First-principles data

Sc₄AuAsSe₂ (P2/m) / DFT-r2SCAN / electric field gradient (EFG) Vzz at arsenic nuclei: -0.97 ×10²¹ V/m² / EFG asymmetry (As): 0.78 / magnitude of e²qQ/h at the As site: 7.29 MHz / highest As NQR frequency: 4.00 MHz
rubidium silver iron fluoride (Rb₂AgFeF₆) (Fm3̄m) / r2SCAN+U / electric field gradient (EFG) Vzz at rubidium nuclei: 0.00 ×10²¹ V/m² / electric field gradient (EFG) Vzz at silver nuclei: 0.128 ×10²¹ V/m² / EFG asymmetry (Ag): 0.00 / electric field gradient (EFG) Vzz at iron nuclei: -0.014 ×10²¹ V/m² / EFG asymmetry (Fe): 0.00 / electric field gradient (EFG) Vzz at fluorine nuclei: 7.96 ×10²¹ V/m²
manganese gallium oxide (Mn₂GaO₄) (P4₁22) / r2SCAN+U / electric field gradient (EFG) Vzz at gallium nuclei: 5.72 ×10²¹ V/m² / EFG asymmetry (Ga): 0.61 / magnitude of e²qQ/h at the Ga site: 23.6 MHz / highest Ga NQR frequency: 12.5 MHz
PbB2O3F2 (P31m) / DFT-r2SCAN / electric field gradient (EFG) Vzz at oxygen nuclei: 8.68 ×10²¹ V/m² / EFG asymmetry (O): 0.99 / magnitude of e²qQ/h at the O site: 5.37 MHz / highest O NQR frequency: 1.42 MHz / electric field gradient (EFG) Vzz at fluorine nuclei: 14.0 ×10²¹ V/m² / EFG asymmetry (F): 0.00
Mn4ZnC2P (P-6m2) / DFT-r2SCAN / electric field gradient (EFG) Vzz at phosphorus nuclei: -4.27 ×10²¹ V/m² / EFG asymmetry (P): 0.00
V4ZnC3 (P63/mmc) / DFT-r2SCAN / electric field gradient (EFG) Vzz at zinc nuclei: -5.55 ×10²¹ V/m² / EFG asymmetry (Zn): 0.00 / magnitude of e²qQ/h at the Zn site: 16.4 MHz / highest Zn NQR frequency: 4.92 MHz
CaLaCrSnO₆ (Pc) / r2SCAN+U / electric field gradient (EFG) Vzz at tin nuclei: 1.16 ×10²¹ V/m² / EFG asymmetry (Sn): 0.91
ZnV₂Te₂O₁₀ (P1̄) / DFT-r2SCAN / electric field gradient (EFG) Vzz at zinc nuclei: -4.01 ×10²¹ V/m² / EFG asymmetry (Zn): 0.59 / magnitude of e²qQ/h at the Zn site: 11.8 MHz / highest Zn NQR frequency: 3.35 MHz / electric field gradient (EFG) Vzz at vanadium nuclei: -4.87 ×10²¹ V/m² / EFG asymmetry (V): 0.56
Zr-Fe-Pd-Bi compound Zr₂FePdBi₂ (I4̄2d) / DFT-r2SCAN / electric field gradient (EFG) Vzz at zirconium nuclei: -2.58 ×10²¹ V/m² / EFG asymmetry (Zr): 0.81 / magnitude of e²qQ/h at the Zr site: 11.0 MHz / highest Zr NQR frequency: 3.00 MHz / electric field gradient (EFG) Vzz at iron nuclei: 0.45 ×10²¹ V/m² / EFG asymmetry (Fe): 0.00
Rh4GaGe3 (R3) / DFT-r2SCAN / electric field gradient (EFG) Vzz at gallium nuclei: -6.32 ×10²¹ V/m² / EFG asymmetry (Ga): 0.00 / magnitude of e²qQ/h at the Ga site: 26.1 MHz / highest Ga NQR frequency: 13.1 MHz / electric field gradient (EFG) Vzz at germanium nuclei: -8.89 ×10²¹ V/m² / EFG asymmetry (Ge): 0.20
Ba₄Cu₃O₆Se (Im3̄m) / DFT-r2SCAN / electric field gradient (EFG) Vzz at barium nuclei: 21.6 ×10²¹ V/m² / EFG asymmetry (Ba): 0.00 / magnitude of e²qQ/h at the Ba site: 123 MHz / highest Ba NQR frequency: 61.5 MHz / electric field gradient (EFG) Vzz at copper nuclei: -0.67 ×10²¹ V/m² / EFG asymmetry (Cu): 0.00
VWSe₂S₂ (P6̄m2) / r2SCAN+rVV10 / electric field gradient (EFG) Vzz at selenium nuclei: -10.3 ×10²¹ V/m² / EFG asymmetry (Se): 0.00 / electric field gradient (EFG) Vzz at sulfur nuclei: -5.27 ×10²¹ V/m² / EFG asymmetry (S): 0.00 / magnitude of e²qQ/h at the S site: 8.84 MHz / highest S NQR frequency: 4.42 MHz